Computed values

At the LAK with a full core hole on r²SCAN geometries level, an O atom (neighbours Ga at 1.95 Å (which has 5 O), In at 2.15 Å (6 O), In at 2.19 Å (5 O), In at 2.31 Å (6 O)) in amorphous phase of In-Ga-Zn-O with 4:1:1 cation stoichiometry (defect-free, melt-quenched sample 2, broadened by 1 eV, energy scale aligned to the experimental peak of ZnO) (remark: such values missed their lab check; a learned potential made the glass) shows an oxygen K-edge photoabsorption onset (defined by σ reaching 0.25 Mb) of 532.05 eV, an O K-edge XAS centroid (528–548 eV) of 538.32 eV, an energy of the 1st of 2 peaks in the oxygen K-edge X-ray absorption spectrum of 533.5 eV and an energy position of oxygen K-edge XANES peak 2 of 2 of 539.0 eV. At the DLPNO-CCSD(T)/CBS//B3LYP-D4 plus ωB97M-V/SMD solvation level, Si-Si bond cleavage in SiH2(SiH3)-SiH3 (a cluster model of silicon) by NH3 in aqueous solution (reactants plus 3 explicit H2O, etchant conc. 1 M, direct non-adduct route) (remark: this method missed its lab check) shows a Gibbs energy change ΔG for forming the prereaction complex from the separated reactants at 25 °C of 34.4 kJ mol⁻¹, a Gibbs free energy of the first transition state (Si-N bond formation and Si-Si bond cleavage) relative to the separated reactants at 25 °C of 154.0 kJ mol⁻¹, a free energy at 25 °C of the bond-cleaved intermediate with a new group on the centre, relative to the isolated reactants of 150.5 kJ mol⁻¹, a ΔG(TS2, 2 H transfers) vs. separated reactants at 25 °C of 164.0 kJ mol⁻¹ and a free energy of the product complex with respect to the isolated reactants at 25 °C of -16.3 kJ mol⁻¹. According to HSE06 hybrid DFT, tetragonal (P42/nmc) HfO2 with Zr on 75% of the cation sites, with the dopants filling adjacent cation planes in turn, normal to the polar phase's a axis (stress-free, Zr24Hf8O64 cell) (remark: not checked against measurements) has a ⟨ε∞⟩ of 4.67. At the r²SCAN+rVV10 level, the reaction Si-O + HF → Si-F + H-O of one molecule with one Si-O bond in amorphous SiO2 with one OH group to six Si (modelled as Si36O75H6) (at one 1.62 Å bond picked as typical, with the attacked Si bonded to 4 O, and the leaving O to 2 Si at an angle of 142° to the bond, with the molecule beside it, before it reacts) (remark: the glass is a bond-switching model) shows a distance of the departing oxygen atom from the attacked silicon atom of 1.60 Å, a Si–F_mol distance at the attacked Si of 3.72 Å, a separation of the migrating hydrogen from the molecule-derived fluorine of 0.98 Å and an interatomic distance between the departing O and the migrating H of 3.01 Å. According to DD-RSH-CAM, interstitial Cl in monoclinic ZrO2 (space group P21/c) (remark: a lower state may be missing; this method missed its lab check) has a trap level Et − Ev (3+/+) of 1.95 eV and a trap depth Ec − Et (3+/+) of 4.34 eV. According to transition-state theory on optB88-vdW//r²SCAN+rVV10, the reaction N-H* + MoO2(acac)2 → N-MoO2(acac)* + Hacac (MoO2(acac)2 = bis(acetylacetonato)dioxomolybdenum) at a full inhibitor layer of acetic acid (bound by AcOH + NH2* → C2H3O2* + NH3; 4.3 per nm²), less one molecule per cell, on amorphous Si3N4 with surface densities of 4.3 NH2 and 4.3 NH per nm² (lateral cell area 1.16 nm², under 10 Pa of gas) (remark: not checked against measurements; crowded by its periodic images; its edge-sharing tetrahedra may be unusually reactive; one patch of a glass that a learned potential made; the slab has a lower form; with estimated vibrations) has an Arrhenius Ea of the reaction from the adsorbed state at 250 °C of 1.42 eV and a log10 of the forward rate constant from the adsorbed state (s⁻¹) at 250 °C of -3.0. According to optB88-vdW//rev-vdW-DF2, the reaction Cu(hfac)(vtms)* → Cu(vtms)* + hfac* on Cu(111) (hfac: hexafluoroacetylacetonate, vtms: vinyltrimethylsilane, SiC5H12) (remark: the same calculation in rev-vdW-DF2 missed its lab check; the top lies below the separated reactants or products) has a transition-state energy relative to the adsorbed reactant of 0.13 eV and a transition-state energy relative to the gas-phase reactant of -1.44 eV. According to ωB97M-V//r²SCAN+rVV10, the etch step (*O)2SiF2 + HF(g) + HF(g) → (*O)SiF3 + *OH + HF(g) (HF breaking the Si-O back bond, with a second HF as the proton's relay) on α-quartz SiO2(0001) with 9.7 geminal silanols per nm² (1.44 nm² cell) (remark: r2SCAN+rVV10 missed its lab check on barriers; a higher saddle may lie on the way; the saddle covers only a later part of the step) has an E(TS) − E(adsorbed state) of 1.36 eV and a TS energy relative to separated reactants of 0.33 eV.